Computed values

Formula; Space group; Functional; Result
RhSc2Na2O6; C2/m, No. 12; r²SCAN shifted to the HSE06 gap; "refractive index (589 nm, 36° from c) 1.90; n (λ = 589 nm, E at 54° to a) 2.05; index of refraction along b at a wavelength of 589 nm 3.57"
Ag2Na3SbO6; C2/m, No. 12; r²SCAN shifted to the HSE06 gap; "refractive index (589 nm, 10° from c) 2.11; n (λ = 589 nm, E at 15° to a) 3.07; 589 nm refractive index along an indicatrix axis inclined at 5° to b 7.83"
CoCuTl2O4; Fddd, No. 70; r²SCAN+U+rVV10 shifted to the HSE06 gap; "a-axis refractive index at 589 nm 2.62; index of refraction along b at a wavelength of 589 nm 2.98; refractive index at 589 nm for light polarized along c 2.13"
RbUOBr4; C2/m; r²SCAN+rVV10 shifted to the HSE06 gap; "index of refraction along b at a wavelength of 589 nm 1.85; refractive index at 589 nm nearly normal to the bc plane 1.97; refractive index (589 nm, 9° from c) 2.01"
V2AcGdO8; I-4m2, No. 119; r²SCAN shifted to the HSE06 gap; "refractive index at 589 nm (E ⊥ c) 2.00; refractive index at 589 nm for light polarized along c 2.17"
CeLi2I6; P-31m, No. 162; r²SCAN+rVV10 shifted to the HSE06 gap; "refractive index at 589 nm (E ⊥ c) 2.95; refractive index at 589 nm for light polarized along c 2.80"
V3CuO8; P-1, No. 2; r²SCAN shifted to the HSE06 gap; "n (λ = 589 nm, E at 38° to a) 2.37; 589 nm refractive index along an indicatrix axis inclined at 17° to b 2.47; refractive index (589 nm, 24° from c) 2.66"
Pb4RaSe5; Immm, No. 71; r²SCAN+rVV10 shifted to the HSE06 gap; "a-axis refractive index at 589 nm 4.50; index of refraction along b at a wavelength of 589 nm 4.68; refractive index at 589 nm for light polarized along c 4.24"
Cm2S3; Pnma, No. 62; r²SCAN shifted to the HSE06 gap; "a-axis refractive index at 589 nm 3.03; index of refraction along b at a wavelength of 589 nm 3.13; refractive index at 589 nm for light polarized along c 3.06"
In2LiS3Br; R-3m, No. 166; r²SCAN shifted to the HSE06 gap; "refractive index at 589 nm (E ⊥ c) 2.38; refractive index at 589 nm for light polarized along c 2.42"
InCsCl2F2; P4/mmm, No. 123; r²SCAN+rVV10 shifted to the HSE06 gap; "refractive index at 589 nm (E ⊥ c) 1.61; refractive index at 589 nm for light polarized along c 1.70"
ZnCaAsI; R-3m, No. 166; r²SCAN+rVV10 shifted to the HSE06 gap; "refractive index at 589 nm (E ⊥ c) 3.05; refractive index at 589 nm for light polarized along c 2.73"